Crystal  Space group  Case  Functional  Remark  Result
Mn3SnN  Pm-3m  C_N, sublattice concentration 1/7  PBEsol  -  density of states within about 0.4 eV of the Fermi energy 0.896 states/eV per atom; degree of spin polarisation around E_F -22.37 %; net magnetic moment of the simulation cell (spin only) 17.7 μ_B; maximum atom-resolved spin moment 0.835 μ_B
Cs4Ca4AsPSb2  I4mm  -  PBEsol  -  shear modulus (VRH average) 10.38 GPa; Young's modulus (Voigt–Reuss–Hill average) 26.48 GPa; Γ-point frequency of the computational cell's topmost phonon branch 234.2 cm⁻¹; E_mix (ref. Cs2Ca2AsSb and Cs2Ca2PSb, both P4mm) -0.150 meV/atom; Hill-averaged Poisson ratio 0.275; polycrystalline longitudinal sound velocity 2.982 km s⁻¹
Nb3W2Mo4  P-3m1  (10-10) facet, film 3.9 angstroms in thickness  HSE06  doubtful: it includes the strain energy of another functional's geometry  surface energy σ 3.25 J m-2
ZrTa2MoS8  Pmm2  neutral Mo_Ta (site 2 of 2), pure-element reservoirs, 24-atom supercell  HSE06  doubtful: it includes the strain energy of another functional's geometry  formation energy 0.98 eV
TiIrAl5  P4/mmm  Ag substituting for Ir, 1 in 4  r2SCAN+SOC  -  density of states within about 0.4 eV of the Fermi energy 0.427 states/eV per atom
VCoGe  Pnma  -  HSE06  -  density of states within about 0.4 eV of the Fermi energy 0.298 states/eV per atom
TaW3Se7Te  P3m1  Mo_W (site 1 of 3), 16.7% Mo-doped  LDA  -  net magnetic moment of the simulation cell (spin only) 0.001 μ_B; maximum atom-resolved spin moment 0.001 μ_B
YSc2Cu  Cmcm  -  vdW-DF2  doubtful: it includes the strain energy of another functional's geometry  formation energy per atom -0.12 eV per atom
Sr3Pt7Au2  C2/m  neutral V_Pt (6-fold site), 36-atom supercell  HSE06  -  density of states within about 0.4 eV of the Fermi energy 0.346 states/eV per atom
TaNb2N3  P-3m1  neutral V_N (site 2 of 4), pure-element reservoirs, 48-atom supercell  HSE06  doubtful: it includes the strain energy of another functional's geometry  formation energy 3.17 eV
RuNbO4  I41md  -  SOGGA  doubtful: it includes the strain energy of another functional's geometry  formation energy per atom -1.95 eV per atom
LaCo2Ga5  Immm  -  PBEsol  -  lowest Γ-point phonon frequency excluding acoustic modes (imaginary reported as negative) 67.62 cm⁻¹
Rb2LiAlH6  Fm-3m  (110) surface, 11.3 Å film  PBEsol  -  surface energy σ 0.40 J m-2
Sc4P3Se  Pm-3m  -  HSE06  -  formation energy per atom -1.77 eV per atom
CaGa4  I4/mmm  (100) facet, film 6.5 angstroms in thickness  r2SCAN+D3(BJ)-ATM  -  electron work function 4.15 eV
Y5ScNi2Zn4  C2/m  -  PBEsol  doubtful: the cell and its end members may not have kept one structure  E_mix (ref. Sc3NiZn2 and Y3NiZn2, both Cmmm) 16.55 meV/atom
Ga3Al2N4P  Cm  -  LDA  -  density of states within about 0.4 eV of the Fermi energy 0.076 states/eV per atom
Mn2Ge  -  (10-10) thin film, approx. thickness 14 Å, Ti instead of the outermost Mn  BLYP  -  net spin moment 1.25 μB/atom
V3Co7  C2/m  (100) surface, 18.6 Å film  HSE06  doubtful: it includes the strain energy of another functional's geometry  surface energy σ 3.08 J m-2
Ta6VFe  I4/mmm  (100) facet, film 8.9 angstroms in thickness  r2SCAN  -  density of states within about 0.2 eV of the Fermi energy 0.994 states/eV per atom
In2AlF6  C2/m  -  optPBE-vdW  -  density of states within about 0.4 eV of the Fermi energy 0.059 states/eV per atom
Pd3AuBi2Sb6  R-3  Sn_Bi, sublattice concentration 1/8  HSE06  doubtful: it includes the strain energy of another functional's geometry  substitution energy E_sub -0.13 eV
NiBiF5  C2/c  -  r2SCAN+rVV10  not the ground state  maximum atom-resolved spin moment 1.754 μ_B
Y25Sb5Se18Cl2  C2  closely spaced impurity pair  LDA  doubtful: it includes the strain energy of another functional's geometry  pair interaction energy E_int (negative values indicate attraction) -0.141 eV
Y2Sc2GaN5  R3m  C_N (next to 3 Ga and 3 Y), sublattice concentration 1/15  r2SCAN  -  calculated widest gap in the density of states around E_F 0.386 eV; calculated gap between the highest occupied and lowest unoccupied levels 0.386 eV
Ga2SeSTe  Cc  -  r2SCAN  -  energy at which optical absorption first reaches 10 per micrometre 2.886 eV; reflectance (589 nm) 23.56 %; 589 nm refractive index 2.887; 589 nm extinction coefficient 0.000; 193 nm refractive index 1.992; 193 nm extinction coefficient 1.982
Sn2SiGeS4Se4  P1  -  HSE06+D3  doubtful  direction-averaged hole mass m_h (harmonic mean) 0.538 m_0
Ba3Sr2Pt  -  (100) thin film, ~9 Å thick, indexed on the ordered crystal's axes, outermost Ba replaced by Ca  HSE06  -  calculated bandgap 0.00 eV
Ti2WRh  P4/mmm  (110) surface, 8.7 Å film  PET-OMat-S (machine-learned potential)  -  surface energy σ 2.31 J m-2
TiTe  Pnma  Cl substituting for Te, 1 in 16  HSE06  doubtful: it includes the strain energy of another functional's geometry  substitution energy E_sub 0.17 eV
In3Te4  R-3m  Co substituting for In (site 1 of 2), 1 in 12  rVV10  -  density of states within about 0.4 eV of the Fermi energy 0.394 states/eV per atom
Pt12AgZn3  P4/mmm  neutral Ag_Pt (site 3 of 5), 32-atom supercell  PBEsol  -  density of states within about 0.4 eV of the Fermi energy 0.754 states/eV per atom